DFT results

Compound  Space group  Case  Method  Remark  Result
reaction MoO2(acac)2(g) + 6 SiH4(g) → Mo(s) + 2 CH2CCHCCH(g) + 6 SiO(g) + 15 H2(g)  -  acac: acetylacetonate  ωB97M-V with measured sublimation enthalpies  this method missed its lab check  ΔH(298 K) of reaction 13.97 eV
Cu2Al3 intermetallic  No. 164  free-standing (0001) nanofilm (thickness 2 nm), 20 atomic layers, Al termination top and bottom, bulk-truncated d_12(Al–Cu) = 0.95 Å  PBEsol on rescaled r2SCAN geometries  this method missed its lab check on elements' work functions; run without spin, though it may be magnetic  work function Φ 4.30 eV